Calculated properties

Formula, Case, Functional, Calculated band gap [eV], lab value
α-germanium telluride, -0.5% uniaxial strain along [1-100], MN12-SX, 1.30, unstrained GeTe (R3m): optical gap 0.5 eV